{"compound": "NiCu8", "space_group": "I4/mmm, no. 139", "method": "PBEsol+DMFT", "largest long-lived d-shell local moment in the paramagnetic state [μB]": 0.098, "largest equal-time local magnetic moment of any d shell [μB]": 0.959, "quasiparticle mass renormalisation": 1.161}
{"compound": "Sr2Ca6Ir", "space_group": "Fm-3m, no. 225", "method": "GGA-PBEsol", "enthalpy of formation [eV atom⁻¹]": -0.13}
{"compound": "NaBeAs", "space_group": "P63/mmc, no. 194", "system": "point defect Pb_Na, 1 in 8", "method": "rev-vdW-DF2", "remark": "doubtful", "total spin moment per cell [μB]": 0.367, "maximum atom-resolved spin moment [μB]": 0.036}
{"compound": "CdSe", "space_group": "Fm-3m", "system": "Sb substituting for Se, 1 in 27", "method": "PET-OMAD-S+D3(BJ) (machine-learned potential)", "substitution energy [eV]": 1.81}
{"compound": "Mn4GeS8", "space_group": "F-43m, no. 216", "method": "r²SCAN", "DOS within ~0.4 eV of E_F [states/eV per atom]": 0.444, "spin polarization near the Fermi level [%]": 76.23, "maximum atom-resolved spin moment [μB]": 3.789}
{"compound": "Cu2RhSe4", "space_group": "P2/m, no. 10", "system": "point defect Br_Se (next to 2 Cu and 2 Rh), 1 in 16", "method": "r2SCAN+SOC", "remark": "doubtful: it includes the strain energy of another functional's geometry", "substitution energy [eV]": -0.28}
{"compound": "MnFe2Ga", "space_group": "Immm, no. 71", "system": "(010) slab, 8.0 Å film", "method": "LDA", "work function Φ [eV]": 4.84}
{"compound": "Ca6RuO8", "space_group": "I4/mmm, no. 139", "system": "neutral point defect Ru_Ca, 30-atom cell", "method": "GGA-PBEsol", "remark": "doubtful: the average over energy may be far from the value at the Fermi level itself, and can even change the other way", "DOS within ~0.4 eV of E_F [states/eV per atom]": 0.363, "spin polarization near the Fermi level [%]": -60.13}
{"compound": "ilmenite-type zinc metatitanate", "space_group": "R-3, no. 148", "system": "(10-11) slab, 16.7 Å film", "method": "r²SCAN", "computed minimum direct band gap [eV]": 3.275, "experiment": "bulk ZnTiO3 (R-3): band gap 3.1 eV"}
{"compound": "thortveitite-type scandium pyrogermanate", "space_group": "C2/m, no. 12", "system": "point defect Hf_Sc, 1 in 6", "method": "HSE", "computed maximum gap around the Fermi energy [eV]": 6.074, "computed electronic gap between occupied and empty levels [eV]": 0.000}
{"compound": "BaAu3Ge", "space_group": "C2/m, no. 12", "system": "point defect Al_Ge, 1 in 6", "method": "WC", "remark": "doubtful: it includes the strain energy of another functional's geometry", "substitution energy [eV]": -0.43}
{"compound": "In2TeS", "space_group": "Pmn21", "system": "(110) surface, 9.4 Å film", "method": "HSE", "remark": "doubtful: it includes the strain energy of another functional's geometry", "specific surface energy [J/m²]": 0.24}
{"compound": "BaPt2As2", "space_group": "I4/mmm, no. 139", "system": "neutral point defect V_Pt, 25-atom cell, from the pure elements", "method": "r2SCAN+SOC", "remark": "doubtful: it includes the strain energy of another functional's geometry", "E_f [eV]": 1.10}
{"compound": "Mg3RhPt2In3", "space_group": "P-62m", "system": "(10-10) surface, 6.7 Å film", "method": "PBEsol+DMFT", "largest long-lived d-shell local moment in the paramagnetic state [μB]": 0.065, "largest equal-time local magnetic moment of any d shell [μB]": 1.091, "quasiparticle mass renormalisation": 1.021}
{"compound": "Co6Pd2FeNi", "space_group": "Amm2, no. 38", "method": "GGA-PBEsol", "net magnetization [μ_B/atom]": 1.39}
{"compound": "Pt3Ge2", "space_group": "Cmcm, no. 63", "method": "LDA", "DOS within ~0.4 eV of E_F [states/eV per atom]": 0.389}
{"compound": "Rb2PdAgF6", "space_group": "I4/mmm, no. 139", "system": "neutral point defect Ag_i, 30-atom cell", "method": "SG4", "DOS within ~0.4 eV of E_F [states/eV per atom]": 0.194}
{"compound": "Y3Sc4N7", "space_group": "R-3m, no. 166", "system": "neutral point defect Y_Sc (site 1 of 2), 42-atom cell, from the pure elements", "method": "r2SCAN+D3(BJ)", "E_f [eV]": 0.58}
{"compound": "K2NbCl2Br4", "space_group": "C2/m, no. 12", "system": "(001) slab, 5.9 Å film", "method": "PBEsol+DMFT", "largest long-lived d-shell local moment in the paramagnetic state [μB]": 0.938, "largest equal-time local magnetic moment of any d shell [μB]": 1.637}
{"compound": "NiCu2Al", "space_group": "Cm", "system": "neutral Cu vacancy (next to 3 Al and 9 Cu), 36-atom cell, from the pure elements", "method": "LDA", "remark": "doubtful: it includes the strain energy of another functional's geometry", "E_f [eV]": 1.39}
{"compound": "Cs2Na2LiBr5", "space_group": "C2/m, no. 12", "method": "WC", "remark": "doubtful: it includes the strain energy of another functional's geometry", "ΔH_mix relative to Cs2Li3Br5 (C2/m) and Cs2Na3Br5 (C2/m) [meV atom⁻¹]": 25.75}
{"compound": "LaIrAl", "space_group": "Pnma, no. 62", "system": "(010) slab, 4.2 Å film", "method": "PET-OMAD-S (machine-learned potential)", "specific surface energy [J/m²]": 1.05}
{"compound": "CdZnS2", "space_group": "Pmc21, no. 26", "system": "(010) slab, 20.6 Å film", "method": "HISS", "remark": "doubtful: it includes the strain energy of another functional's geometry", "specific surface energy [J/m²]": 0.46}
{"compound": "Cd4Zn4S7Se", "space_group": "P3m1, no. 156", "method": "AK13", "computed maximum gap around the Fermi energy [eV]": 2.754, "computed electronic gap between occupied and empty levels [eV]": 2.754}